Simulation summary

At the HSE06 level, a vacancy–zirconium defect pair (VO–ZrHf) in monoclinic HfO2 [P2_1/c] (at the O site with 4 Hf neighbors (average distance 2.20 Å), spin moment 1 μB in the -1 charge state and 0 μB in the -2 charge state) (remark: the spin is unsure; the host also self-traps holes; such energies were too low in their lab check) shows a vertical emission energy for radiative capture of a hole by the defect in charge state -2 of 4.91 eV. At the r2SCAN level, substitutional gold on the silicon site (AuSi) in alpha-quartz SiO2 (total spin moment of 2 μB in the +1 charge state and 1 μB in the 0 charge state) (remark: such energies were too low in their lab check) shows a vertical PL energy, conduction band electron captured by the defect at q = +1 of 5.53 eV and a vertical optical ionization energy, hole to the valence band, initial charge state +1 of 1.07 eV. According to HISS, a vacancy of Ga in beta-Ga2O3 [C2/m] (on the Ga site with 4 O neighbours at a mean 1.84 Å, net spin 2 μB at charge -1 and 1 μB at charge -2, in a metastable form at charge -2) (remark: one charge is never the lowest (negative U); the host also self-traps holes; such values missed their lab check) has a vertical emission energy for radiative capture of a hole by the defect in charge state -2 of 1.48 eV and a vertical optical ionization energy, hole to the valence band, initial charge state -1 of 4.33 eV. At the DD-r2SCAN level, a gallium monovacancy (VGa) in CuAu-type In0.5Ga0.5As (total spin moment of 0 μB in the -1 charge state and 1 μB in the -2 charge state) (remark: the spin is unsure; may be a broken-symmetry spin state; such values missed their lab check) shows a vertical PL energy, conduction band electron captured by the defect at q = -1 of 0.06 eV, a vertical excitation energy from the defect level to the CBM, initial charge state -2 of 0.37 eV, a vertical emission energy for radiative capture of a hole by the defect in charge state -2 of 0.28 eV and a vertical optical ionization energy, hole to the valence band, initial charge state -1 of 0.59 eV. According to HISS, interstitial C in 4H-SiC [P63mc] (net spin 1 μB at charge +1 and 2 μB at charge 0) (remark: the spin is unsure; such values missed their lab check) has a vertical PL energy, conduction band electron captured by the defect at q = +1 of 1.41 eV, a vertical excitation energy from the defect level to the CBM, initial charge state 0 of 2.44 eV, a vertical emission energy for radiative capture of a hole by the defect in charge state 0 of 1.24 eV and a vertical optical ionization energy, hole to the valence band, initial charge state +1 of 2.27 eV. At the HSE06 level, substitutional germanium on the nitrogen site (GeN) in 2H-AlN (total spin moment of 1 μB in the +4 charge state and 2 μB in the +3 charge state) (remark: one charge is never the lowest (negative U); an unsure charge correction; such energies were too low in their lab check) shows a vertical PL energy, conduction band electron captured by the defect at q = +4 of 3.02 eV and a vertical optical ionization energy, hole to the valence band, initial charge state +4 of 2.58 eV. According to HISS, substitutional nitrogen on the oxygen site (NO) in monoclinic InGaZnO4 [P2/m] (ordered-cation cell, O site, neighbours 2 Ga + 2 Zn, d_avg = 1.99 Å, M = 2 μB (q = +1), M = 1 μB (q = 0), metastable at q = 0) (remark: one charge is never the lowest (negative U); such values missed their lab check) has a vertical PL energy, conduction band electron captured by the defect at q = +1 of 1.67 eV, a vertical excitation energy from the defect level to the CBM, initial charge state 0 of 3.71 eV, a vertical emission energy for radiative capture of a hole by the defect in charge state 0 of 0.33 eV and a vertical optical ionization energy, hole to the valence band, initial charge state +1 of 2.38 eV. At the DD-r2SCAN level, W on Zr's site in monoclinic ZrO2 [P21/c] (net spin 0 μB at charge +2 and 1 μB at charge +1) (remark: the host also self-traps holes; such values missed their lab check) shows a vertical emission energy for radiative capture of a hole by the defect in charge state +1 of 2.31 eV and a vertical optical ionization energy, hole to the valence band, initial charge state +2 of 4.19 eV.